FeLaO₃ (Pnma) (+2.25% biaxial strain parallel to (010)) was studied in PBEsol, where its magnetization M equals 0.60 μB/atom. Experiment gives unstrained FeLaO3 (orthorhombic perovskite, Pnma) a saturation moment per atom of 0.0088 μB (single crystal, in a saturating field, weak ferromagnetic moment of canted antiferromagnet, bulk).

Within LDA, NdOSbZn (P4/nmm) (+1.5% biaxial strain parallel to (001)) is found to have a magnetization M of 0.77 μB/atom.

Within SCAN, tetragonal O₇Ru₂Sr₃ is found to have a magnetization M of 0.33 μB/atom.

Co4MgGe (P-6m2) was studied in LDA, where its magnetization M equals 0.60 μB/atom.

Within HSE06, NiO₄W (P2/c) (opposite spins on successive (001) layers) is found to have a magnetization M of 0.00 μB/atom.

Fe2Ni (Fd-3m) was studied in PBEsol, where its magnetization M equals 1.54 μB/atom.

Within PBE+U, HgO₄SbV (P4₃22) is found to have a magnetization M of 0.00 μB/atom.

Within TPSS, CoCu₂SnTe₄ (C2) is found to have a magnetization M of 0.00 μB/atom.